First-principles data

Formula; Space group; Theory; Static k value
Tl2GeF6; Fm-3m; r²SCAN; 13.8
monoclinic Lu₂WMoN₆; Pc, monoclinic; r2SCAN+rVV10; 46.0
monoclinic thallium(I) triiodide; C2/m, monoclinic; r2SCAN+rVV10; 32.1
orthorhombic LiSrN; Pnma, orthorhombic; r²SCAN; 13.1
orthorhombic Tl₂Ni₃S₄; Fmmm, orthorhombic; r²SCAN; 26.2
scheelite-type YAsO4; I41/a; r²SCAN; 12.2
TlLu(SO4)2; R-3; r2SCAN+rVV10; 9.2
monoclinic MgScAl₃SiN₆; P2₁, monoclinic; r²SCAN; 10.1